Simulation summary

Calculations on Hf3SSe3Te2 (#8) (under biaxial strain of -0.8% in the (100) plane) with DFT-LDA yield a density of states within about 0.2 eV of the Fermi level of 0.116 states/eV per atom.
Calculations on 2H-niobium disulphide (#194) (2H-type trigonal prismatic starting geometry) with HSE06+D3(BJ) yield a density of states within about 0.2 eV of the Fermi level of 0.711 states/eV per atom, a shear modulus (Hill average) of 30.74 GPa, a Young's modulus (Hill average) of 79.76 GPa, an elastic constant C11 of 202.0 GPa, an elastic constant C12 of 78.55 GPa and an elastic constant C13 of 11.66 GPa.
With MVS, we obtain for La2CoAg (#11) a density of states within about 0.2 eV of the Fermi level of 0.745 states/eV per atom.
With GGA-PBEsol, we obtain for ZrCo7 (Fm-3m) a density of states within about 0.2 eV of the Fermi level of 1.222 states/eV per atom, a spin polarisation near the Fermi level of -53.88 %, a shear modulus (Hill average) of 82.37 GPa, a Young's modulus (Hill average) of 217.0 GPa, an elastic constant C11 of 256.7 GPa and an elastic constant C12 of 168.7 GPa.
With r²SCAN, we obtain for La2Cu2Au3 (#12) (lattice parameters set to La2Pd2Au3 values) a density of states within about 0.2 eV of the Fermi level of 0.607 states/eV per atom.
With BLYP, we obtain for RuCu2 (P-3m1) (on the lattice of NiCu2) a density of states within about 0.2 eV of the Fermi level of 0.806 states/eV per atom and a mean Fermi velocity of 4.551 10⁵ m/s.
With optB88-vdW, we obtain for ScPt6Zn (#123) a density of states within about 0.2 eV of the Fermi level of 0.768 states/eV per atom.
Calculations on MnCo2Pb (#225) (+1.5% strain along [001], no Poisson relaxation) with r²SCAN yield a density of states within about 0.2 eV of the Fermi level of 0.710 states/eV per atom, a mean Fermi velocity of 3.737 10⁵ m/s, a spin polarisation near the Fermi level of -31.86 %, a largest spin moment on one atom of 3.618 μB, an energy relative to the unstrained cell of 2.013 meV/atom and a uniaxial stress, positive in tension of 2.784 GPa.
With r²SCAN, we obtain for Lu3Rh2Pt (#123) (remark: doubtful) a density of states within about 0.2 eV of the Fermi level of 0.388 states/eV per atom.
Calculations on A15 V3Pd (+1.5% strain along [111], no Poisson relaxation) with mBEEF yield a density of states within about 0.2 eV of the Fermi level of 1.501 states/eV per atom.
Calculations on Nb2Mn3Co (R-3m) with r²SCAN yield a density of states within about 0.2 eV of the Fermi level of 0.991 states/eV per atom.
Calculations on URhIn (#189) (under biaxial strain of +0.5% in the (0001) plane) with r²SCAN yield a density of states within about 0.2 eV of the Fermi level of 1.169 states/eV per atom, a spin polarisation near the Fermi level of 38.71 % and a largest spin moment on one atom of 2.273 μB.
Calculations on Ge3Si4 (#12) (lattice parameters set to Pt3Si4 values) with HSE yield a density of states within about 0.2 eV of the Fermi level of 0.324 states/eV per atom.
Calculations on Fe3Pt2Pd3 (#115) (ε_biax = +4.5% in the (001) plane, all other strains zero) with GGA-PBEsol yield a density of states within about 0.2 eV of the Fermi level of 0.961 states/eV per atom, a spin polarisation near the Fermi level of -53.95 %, a largest spin moment on one atom of 3.126 μB and a mean in-plane stress, positive in tension of 16.18 GPa.
Calculations on La2Rh4PtBi3 (#115) with r²SCAN yield a density of states within about 0.2 eV of the Fermi level of 0.467 states/eV per atom, a shear modulus (Hill average) of 27.23 GPa, a Young's modulus (Hill average) of 75.50 GPa, an elastic constant C11 of 139.1 GPa, an elastic constant C12 of 97.47 GPa and an elastic constant C13 of 94.67 GPa.
Calculations on Sc5IrIn4 (#123) with DFT-LDA yield a density of states within about 0.2 eV of the Fermi level of 0.857 states/eV per atom.
Calculations on Sn2Si4GeC (#6) with WC yield a density of states within about 0.2 eV of the Fermi level of 0.115 states/eV per atom.
With GGA-PBEsol, we obtain for Zr2WCo3AlGe2 (#6) a density of states within about 0.2 eV of the Fermi level of 0.657 states/eV per atom, a spin polarisation near the Fermi level of 0.63 % and a largest spin moment on one atom of 0.129 μB.
Calculations on Sc2ZrPd (#123) (under biaxial strain of -1% in the (001) plane) with optB86b-vdW (remark: doubtful: the average over energy may be far from the value at the Fermi level itself, and can even change the other way) yield a density of states within about 0.2 eV of the Fermi level of 1.175 states/eV per atom.
With SOGGA, we obtain for Co4PdPt3 (#8) a density of states within about 0.2 eV of the Fermi level of 0.939 states/eV per atom, a spin polarisation near the Fermi level of -69.73 % and a largest spin moment on one atom of 1.918 μB.
With optB88-vdW, we obtain for Ba4Pt (Pm-3m) (+1.5% biaxial strain in the (001) plane, other dimensions held) a density of states within about 0.2 eV of the Fermi level of 0.790 states/eV per atom.
Calculations on Sr2CdGeN (#11) with HSE12s yield a density of states within about 0.2 eV of the Fermi level of 0.383 states/eV per atom.
With DFT-LDA, we obtain for Pt3Ag5 (#65) a density of states within about 0.2 eV of the Fermi level of 0.487 states/eV per atom.
Calculations on Ta2Nb2SiC2 (#160) (under biaxial strain of -1.2% in the (0001) plane) with r²SCAN yield a density of states within about 0.2 eV of the Fermi level of 0.622 states/eV per atom and a mean in-plane stress, positive in tension of -4.088 GPa.
With GGA-PBEsol, we obtain for Ba2GaSe (#63) a density of states within about 0.2 eV of the Fermi level of 0.752 states/eV per atom.
Calculations on Ag5GaAs (#123) with AM05+SOC yield a density of states within about 0.2 eV of the Fermi level of 0.321 states/eV per atom.
With GGA-PBEsol, we obtain for IrAgCu2Al4 (#156) (uniaxial [0001] strain of -0.8%) a density of states within about 0.2 eV of the Fermi level of 0.235 states/eV per atom, an energy relative to the unstrained cell of 0.773 meV/atom and a uniaxial stress, positive in tension of -1.954 GPa.
With WC, we obtain for Cr8Al (#139) (uniaxial [001] strain of +1%) a density of states within about 0.2 eV of the Fermi level of 0.741 states/eV per atom.
Calculations on post-perovskite Fe2O3 (Cmcm) (-1.2% biaxial strain in the (010) plane) with GGA-PBEsol yield a density of states within about 0.2 eV of the Fermi level of 0.823 states/eV per atom, a spin polarisation near the Fermi level of -84.20 % and a largest spin moment on one atom of 3.701 μB. In the lab, unstrained Fe2O3 (α, corundum, R-3c) shows an ordered moment of 5 μB (for Fe).
With r²SCAN, we obtain for ZnRhSi2 (#129) (uniaxial [010] strain of +1.5%) a density of states within about 0.2 eV of the Fermi level of 0.281 states/eV per atom, an energy relative to the unstrained cell of 1.290 meV/atom and a uniaxial stress, positive in tension of 1.742 GPa.
Calculations on MgLuCu2 (Fm-3m) with r2SCAN-L yield a density of states within about 0.2 eV of the Fermi level of 0.661 states/eV per atom and a mean Fermi velocity of 5.468 10⁵ m/s.
Calculations on Eu2Zn7Al (#115) with r²SCAN (remark: doubtful) yield a density of states within about 0.2 eV of the Fermi level of 0.975 states/eV per atom and a spin polarisation near the Fermi level of 49.89 %.